Calculated properties

With BLYP, we obtain for 1:2 ordered perovskite Ba₃MgTa₂O₉ an ε∞ of 4.43.
Calculations on chalcopyrite ZnSnP₂ with vdW-DF-cx yield an incompressibility of 71 GPa. In the lab, it shows a bulk modulus of 69.4 GPa (chalcopyrite, 298 K).